Simulation summary

compound  symmetry  case  functional  remark  result
Ag2CdGeS4  #82  biaxially strained by +2.25% in the (001) plane  HSE06  -  lattice strain Δd/d0 of the (001) planes -3.217 %
HfSi3C4  #38  in the TiSi3C4 lattice  PBEsol  -  lowest optical phonon frequency at Γ (imaginary shown as negative) 123.8 cm-1
Cd4PbS5  I4/mmm  -  r²SCAN+SOC  -  density of electronic states g(E) within roughly 0.2 eV on either side of the Fermi level 0.054 states/eV per atom
InAl2NP2  #119  -  PET-OMAD-S (machine-learned potential)  without LO-TO splitting  highest Γ-point phonon frequency 483 cm-1